According to GGA-PBEsol, the (010) surface of HfTiSi2 (space group P21/m) (7.4 Å film) has a surface formation energy of 2.12 J/m2.